formula & symmetry & system & functional & remark & result \\
\hline
(2×1)-reconstructed Si(100) surface with each dimer atom capped by a single H & - & band of the twist of CH2 bonded to two C (mixed with the twist of CH2 bonded to C and Si; one mode per cell) at the reacting site after the step Si-H* + Si(nPr)Cl3 → Si-Si(nPr)Cl2* + HCl, cell area 1.2 nm² & DFT-PBEsol & the product may have lower forms & harmonic normal-mode frequency 1263 cm⁻¹ \\
hexagonal Sn₂K & P6₃/mmc, hexagonal & r²SCAN geometry & LAK + Boltzmann transport with a constant mean free path & the same calculation in r2SCAN missed its lab check & 295 K Hall concentration (unsigned, from the mean Hall coefficient) 4.32 ×10²² cm⁻³; μH(295 K) per nm of mean free path 0.857 cm²/Vs \\
NH₂NH on the (0001) surface of ruthenium precovered with 6.9 chlorine atoms per nm² & - & surface cell area 1.02 nm² & rev-vdW-DF2 & - & closest N(ads)–Ru(surf) contact 2.08 Å; maximum N-H bond length within the adsorbate 1.04 Å; d(N–N) in the adsorbate 1.44 Å \\
monoclinic ordered Ga₀.₁₂₅Al₀.₈₇₅N & Cm, monoclinic & C interstitial, alloy with ordered site occupancies & DFT-r2SCAN & the spin is unsure; a lower state may be missing & number of unpaired electrons in the +4 charge state 0.0; number of unpaired electrons in the +2 charge state 0.0; number of unpaired electrons in the +1 charge state 1; number of unpaired electrons in the -1 charge state 1; number of unpaired electrons in the -2 charge state 0.0; C local moment for q = +1 (PAW sphere) 0.13 μB \\
methylated amorphous SiO₂ with 2.8 × 10¹⁴ Si-CH₃/cm² and 1.4 × 10¹⁴ OH/cm² (SiOCH model) & - & reaction O-H* + Hf(NMe2)4 → O-Hf(NMe2)3* + HNMe2 (Hf(NMe2)4 = tetrakis(dimethylamido)hafnium) at a full inhibitor layer of (dimethylamino)trimethylsilane (bound by SiMe3(NMe2) + H* → SiC3H9* + C2H7N; 0.7 per nm²), 1.45 nm² periodic slab, gas held at 10 Pa & transition-state theory on optB88-vdW//r2SCAN+rVV10 & not checked against measurements; from a constrained structure, not a true saddle; one patch of a glass that a learned potential made; the slab may have a lower form; the top may be a constrained point on the way into the layer; with estimated vibrations & Arrhenius activation energy Ea with the adsorbed state as initial state, T = 250 °C 0.58 eV; decadic logarithm of the rate coefficient in s⁻¹ for reaction out of the adsorbed state at 250 °C 4.3; common logarithm of the rate coefficient for the reverse process (per second) at 250 °C -0.1; log10 of the probability of reaction per gas-surface collision at 250 °C -4.8 \\
isolated Ni⁰–Os⁰ atom pair & - & lowest electronic state identified & scalar-relativistic r2SCAN & - & energy of the next electron configuration found above the lowest at 1.2 Å separation 0.40 eV; energy of the next electron configuration found above the lowest at 1.3 Å separation 0.38 eV; energy of the next electron configuration found above the lowest at 1.4 Å separation 0.02 eV; energy of the next electron configuration found above the lowest at 1.5 Å separation 0.41 eV; energy of the next electron configuration found above the lowest at 1.6 Å separation 0.60 eV; energy of the next electron configuration found above the lowest at 1.8 Å separation 0.36 eV \\
surface reaction AlCl₂_ads → AlCl_ads + Cl_ads on single-crystal W(110) & - & - & harmonic transition-state theory on rev-vdW-DF2 & this method missed its lab check on barriers; a pose with a barely broken bond is lower & log10 of the forward rate constant in s⁻¹ at 200 °C 12.8; log10 of the forward rate constant in s⁻¹ at 300 °C 12.9; log10 of the forward rate constant in s⁻¹ at 400 °C 12.9 \\
an isolated pair of neutral F and Zn atoms & - & lowest electronic state found, spin-unrestricted & scalar-relativistic r2SCAN & - & spin-squared expectation value ⟨S²⟩ at 0.15 Å 0.75; spin-squared expectation value ⟨S²⟩ at 0.2 Å 0.75; spin-squared expectation value ⟨S²⟩ at 0.25 Å 0.75; spin-squared expectation value ⟨S²⟩ at 0.3 Å 0.76; spin-squared expectation value ⟨S²⟩ at 0.35 Å 0.76; spin-squared expectation value ⟨S²⟩ at 0.4 Å 0.75 \\